Simulation summary

crystal & symmetry & functional & result \\
\hline
TaWPtS6 & Cm, #8 & r²SCAN+D3(BJ) & E_f -0.79 eV per atom \\
Mg6SiGe3 & Cm & SevenNet-l3i5 (machine-learned potential) & transverse sound velocity vt of the polycrystalline aggregate 1.997 km/s; elastic-constant Debye temperature TD 247.7 K \\